DFT results

When Cr₂Ta₂O₁₁ (R3̄m) (scheme: MBD-FI, parts: layers) is calculated with HSE06 without dispersion (on r2SCAN+U+rVV10's structures), the HSE06 interlayer binding energy without van der Waals correction is -5.8 meV/Å^2.

When tetradymite (Bi₂Te₂S) (scheme: MBD-FI, parts: layers) is calculated with HSE06 without dispersion (on r2SCAN+rVV10's structures), the HSE06 interlayer binding energy without van der Waals correction is 0.8 meV/Å^2.

When Pb₂Mn₃O₈ (C2/m) (scheme: MBD-FI, parts: layers) is calculated with HSE06 without dispersion (on r2SCAN+rVV10's structures), the HSE06 interlayer binding energy without van der Waals correction is 2.0 meV/Å^2.